beta-cristobalite silicon(IV) oxide (I4̄2d) | PET-OMAD-S (machine-learned potential) | Debye temperature (elastic): 481.2 K [experimental value: SiO2 (quartz, P3121): Debye temperature = 586 K (single crystal)]